First-principles data

monoclinic HfO2 (space group P21/c), Ag on Hf's site, net spin 0 μB at charge -1 and 1 μB at charge -2 / HSE06 (remark: the host also self-traps holes; such values missed their lab check) / emission width at 0 K (hole capture at charge -2) 0.48 eV
zinc-blende Si0.5Ge0.5 (space group #216), F_{i}–Va_{Ge} pair, ordered compound, not a random alloy, M_tot(q = -1) = 2 μB, M_tot(q = -2) = 1 μB / HISS (remark: the spin is unsure; such values missed their lab check) / emission width at 0 K (hole capture at charge -2) 0.10 eV